Within BEEF-vdW, a neutral Al vacancy (site 8 of 9) in Pt4Cu2Al9 in P3m1 (45-atom cell) is found to have a density of states within about 0.4 eV of the Fermi level of 0.222 states/eV per atom.
Within optB88-vdW, tetragonal Mn2Co4Au2N in #139 is found to have a density of states within about 0.4 eV of the Fermi level of 0.863 states/eV per atom, a spin polarisation near the Fermi level of -13.95 % and a largest spin moment on one atom of 2.793 μB.